Computed values

silver chromium disulfide (space group No. 160), (0001) biaxial strain, ε = +2%
functional: r2SCAN meta-GGA
lowest optical phonon at the zone centre (negative if imaginary): 29.22 cm⁻¹

LiBaAs (space group P-6m2), +2.4% biaxial strain in the (0001) plane
functional: SevenNet-l3i5 (machine-learned potential)
lowest optical phonon at the zone centre (negative if imaginary): 48.55 cm⁻¹

Au2CdGeSe4 (space group I-42m)
functional: DFT-LDA
lowest optical phonon at the zone centre (negative if imaginary): -30.37 cm⁻¹

Ga2In3N6Sc (space group No. 156)
functional: PET-OMAD-S (machine-learned potential)
lowest optical phonon at the zone centre (negative if imaginary): 46.63 cm⁻¹

O6Pb2SnTi (space group No. 25)
functional: MACE-MPA-0 (machine-learned potential)
lowest optical phonon at the zone centre (negative if imaginary): -40.80 cm⁻¹

Mo6NdTe8 (space group No. 148)
functional: PET-OMat-S (machine-learned potential)
lowest optical phonon at the zone centre (negative if imaginary): 33.02 cm⁻¹

Au2CaS4Zr (space group No. 7)
functional: SevenNet-l3i5 (machine-learned potential)
lowest optical phonon at the zone centre (negative if imaginary): 31.94 cm⁻¹

chalcopyrite As2BeSn (space group No. 122), uniaxial strain ∥ [110]: +1%, transverse dimensions constant
functional: PET-OMAD-S+D3(BJ) (machine-learned potential)
lowest optical phonon at the zone centre (negative if imaginary): 71.18 cm⁻¹

C3GeSi4 (space group No. 215)
functional: GGA-PBE
lowest optical phonon at the zone centre (negative if imaginary): 199.0 cm⁻¹

Al4P3Sb (space group No. 215), uniaxially strained by +2% along [001]
functional: GGA-PBEsol
lowest optical phonon at the zone centre (negative if imaginary): 96.88 cm⁻¹

Ba2CsI2P (space group No. 187)
functional: DFT-LDA
lowest optical phonon at the zone centre (negative if imaginary): 38.79 cm⁻¹

Mg2Zn3O5 (space group Imm2)
functional: SevenNet-0 (machine-learned potential)
lowest optical phonon at the zone centre (negative if imaginary): 85.50 cm⁻¹

HfZrSe4, sheet, +2% biaxial strain in its plane
functional: GGA-PBE
lowest optical phonon at the zone centre (negative if imaginary): 47.93 cm⁻¹

Si4TiW (space group No. 38)
functional: PET-OMat-S (machine-learned potential)
lowest optical phonon at the zone centre (negative if imaginary): 99.01 cm⁻¹

C2Fe6GeSn (space group No. 123)
functional: PET-OMat-S (machine-learned potential)
lowest optical phonon at the zone centre (negative if imaginary): 114.9 cm⁻¹

diniobium carbide (space group No. 164), (0001) biaxial strain, ε = +1%
functional: GGA-PBE
lowest optical phonon at the zone centre (negative if imaginary): 144.0 cm⁻¹